When an O atom (bonded to 2 Ga and 2 Zn; 3.16 Å from the defect) at an O vacancy holding one H (charge +1; as H on metal; the missing O was bonded to 1 Ga and 3 Zn; nearest metals Ga at 1.8 Å, Zn at 1.9 Å, Zn at 2.4 Å, Zn at 3.0 Å and Zn at 3.2 Å) in amorphous Ga-Zn oxide (Ga:Zn = 1:2) is calculated with DFT (r2SCAN) (remark: not checked against measurements; a learned potential made the glass; without the cell's charged background, about 0.2 eV higher per unit of positive charge; with the core hole its sign may differ), the initial-state ΔBE(O 1s) vs. the O mean in the defect-free film is 0.78 eV and the initial-state O 1s core-level shift (CLS) from the same atom's binding energy in the pristine structure is 0.13 eV.

When tetragonal ZrO$_{2}$ (P42/nmc) whose cation sites are 6.25% Ga and 6.25% Sc and whose O sites are 3.12% vacant for charge compensation (fully relaxed, single Zr$_{28}$Ga$_{2}$Sc$_{2}$O$_{62}$ SQS) is calculated with DFT (r2SCAN) (remark: the same calculation in r2SCAN+rVV10 missed its lab check), the direction-averaged clamped-strain static permittivity is 31.5, the smallest principal static relative permittivity, strain-clamped is 26.8, the ε$_{2}$^S (static, ε$_{1}$^S ≤ ε$_{2}$^S ≤ ε$_{3}$^S, principal values) is 32.3 and the highest principal static k value at fixed strain is 35.3.

When an ordered monolayer of the phosphonic acid C12H27O3P (R-PO(OH)2 → RPO3H* + H*, R = dodecyl, H* on a surface anion) on clean α-Al$_{2}$O$_{3}$(0001) surface (2.56 molecules/nm², 1 per cell) is calculated with rev-vdW-DF2 (remark: protons moved, so the layer isn't quite the equation's product; includes a rearrangement of the surface), the total number of gauche linkages in the tails is 0 per cell, the average number of bonds to the surface is 3 per molecule and the bond length ⟨r(O_mol–Al_surf)⟩ is 1.82 angstrom.

When an O atom (bonded to 2 In and 1 Ga; 3.24 Å from the defect) at an O vacancy (charge 0; the missing O was bonded to 1 In, 1 Ga and 1 Zn; nearest metals In at 1.7 Å, Ga at 1.7 Å, Zn at 2.4 Å, Ga at 3.0 Å and Zn at 3.7 Å) in low-density amorphous structure of InGaZnO$_{4}$ at 4.75 grams per cubic centimetre is calculated with DFT (r2SCAN) (remark: such values missed their lab check; a learned potential made the glass), the ¹⁷O quadrupolar coupling constant C_Q is 5.23 MHz and the asymmetry parameter η of the electric field gradient tensor is 0.49.

We ran DFT (r2SCAN) on Mo_i in amorphous AlN (charge state +2, averaged over the lowest-energy site in each cell) (remark: this method missed its lab check; a learned potential made the glass) and found that its NN distance around Mo is 1.85 angstrom.

We ran RPBE on rescaled r²SCAN geometries on a free-standing 0.75 nm thick (111) film of Mo3Al in Pm-3n (11 atomic layers, both faces Al-terminated, 300 K, current along [1-21]) (remark: not checked against measurements) and found that its width-normalized ballistic conductance is 2.14 G₀/nm, its conductance per unit cross-section in the ballistic limit is 0.219 ×10¹⁵ S/m², its ballistic conductance per area normalized to the bulk value is 0.428 and its (σ/τ)/(σ/τ)_bulk at equal constant τ is 0.114.

When a Ga atom (bonded to 5 O; 3.79 Å from the defect) at an O vacancy (charge +2; the missing O was bonded to 1 In, 1 Ga and 1 Zn; nearest metals In at 2.8 Å, Zn at 2.9 Å, Ga at 3.1 Å, In at 3.3 Å and Ga at 3.5 Å) in amorphous In-Ga-Zn-O (In:Ga:Zn = 2:3:1) is calculated with HSE06 on r²SCAN geometries (remark: such values missed their lab check; a learned potential made the glass; includes a lasting rearrangement of the glass), the C_Q(⁷¹Ga) is 5.6 MHz.

When an interstitial H atom paired with an interstitial F atom in wurtzite gallium(III) nitride (charge 0, Cs symmetry, local vibrational mode: the 2nd highest of 8, a bend or wag of H across its bond to N) is calculated with PBEsol at r²SCAN's lattice, the harmonic frequency ω is 979 1/cm.

When electron-impact cracking of SiI$_{2}$ gas to SiI⁺ + I + 2e⁻ is calculated with ωB97M-V//ωB97X-D3(BJ) (remark: not checked against measurements), the minimum energy thermochemically required for the reaction at 0 K is 9.90 eV.

We ran r²SCAN+rVV10 on the etch step (*C)3SiH + H2O(g) + H2O(g) → (*C)3Si(OH) + H2(g) + H2O(g) (H2O replacing H, with a second H2O as the proton's relay) on 4H-SiC(0001) with a monolayer of H (one on each outermost Si atom) (lateral cell size: 0.98 nm²) (remark: on the hexagonally stacked one of this polytype's two terraces) and found that its position of the slab's highest occupied electronic level after the step and loss of any gaseous product (vacuum level set to zero) is -6.02 eV, its lowest unoccupied energy level of the slab relative to vacuum after the reaction step and removal of any gaseous product is -3.20 eV and its outward dipole difference per cell, μ$_{final}$ − μ$_{initial}$, between the surfaces after and before the step, with any gaseous product desorbed is 0.06 e Å.

We ran r²SCAN+rVV10 on SiH4 adsorbed on a-SiO$_{2}$ in the dried state (surface concentration of free OH: 1.4/nm²) with Si sites that are strained and exposed (1.45 nm² periodic slab model) (remark: one patch of a glass that a learned potential made; the slab has a lower form) and found that its closest-contact distance r$_{min}$ from adsorbate H to surface H is 2.15 angstrom and its Bader charge of the adsorbate is 0.02 e.

When tetrakis(ethylmethylamido)hafnium adsorbed on a full inhibitor layer of bis(dimethylamino)dimethylsilane (bound by SiMe2(NMe2)2 + H* → SiC4H12N* + C2H7N; 1.7 per nm²) on amorphous HfO$_{2}$ with 6.7×10¹⁴ OH/cm² (1.19 nm² periodic slab model) is calculated with transition-state theory on rev-vdW-DF2//r²SCAN+rVV10 (remark: not checked against measurements; one patch of a glass that a learned potential made; with estimated vibrations), the log10 of the rate constant for non-dissociative desorption in s⁻¹ at 150 °C is 11.6.

We ran PBEsol + a wind-force scattering model on the exchange of a solute Ni atom with a neighboring Cu vacancy in Cu (copper) in Fm$\bar{3}$m (jump vector (0, 0.5, 0.5) in fractional coordinates, jump length 2.53 Å) (remark: the same calculation in r2SCAN missed its lab check) and found that its wind effective valence times resistivity, K, with the current parallel to the atomic jump (negative sign for a wind force along the electron flow) is -157 μΩ cm.

When MoO(C$_{2}$H$_{5}$)F$_{3}$ on the (110) surface of molybdenum is calculated with rev-vdW-DF2 (remark: this method missed its lab check; some starts fell apart, so it may be short-lived), the formation energy relative to Mo(s), CH$_{4}$(g), HF(g), H$_{2}$O(g) and H$_{2}$(g) is -3.12 eV.

We ran PBE0-D3(BJ)//ωB97X-D3(BJ) on the gas-phase dissociative electron attachment e⁻ + VO2(OH) → VO2 + OH⁻ (remark: not checked against measurements) and found that its minimum energy thermochemically required for the reaction at 0 K is 2.87 eV.

We ran RPBE//r²SCAN+rVV10 on (1,3-cyclohexadiene)(p-cymene)ruthenium adsorbed on bare Ru(0001) slab (1.01 nm² periodic slab model) (remark: not checked against measurements; crowded by its periodic images; the adsorbed molecule has a nearly broken bond) and found that its molecular adsorption energy, E(surface + molecule) − E(surface) − E(molecule) is 1.03 eV.